Q: What does PBEsol give for ZrPtSn (F-43m)?
A: The computed band-gap energy is 1.01 eV.

Q: What does MS2 give for hexagonal Zn₄PtHf (P6/mmm) (remark: doubtful: it includes the strain energy of another functional's geometry)?
A: The formation enthalpy is -0.39 eV per atom.

Q: What does r²SCAN give for rhombohedral Hg₃CdMgSe₅ (R3m) (remark: doubtful)?
A: The isotropic average of the lattice thermal conductivity tensor at room temperature is 0.965 W/m-K, the lattice contribution to the thermal conductivity normal to the c axis at room temperature is 1.203 W/m-K, the lattice thermal conductivity in the c direction at room temperature is 0.489 W/m-K and the lattice thermal conductivity (κxx + κyy + κzz)/3 at room temperature with one isotope per element is 0.975 W/m-K.

Q: What does r²SCAN give for FeCo3Sn8 (P422) (remark: doubtful: a missing or small moment may come from starting with too little spin, or none)?
A: The formation enthalpy is 0.17 eV per atom.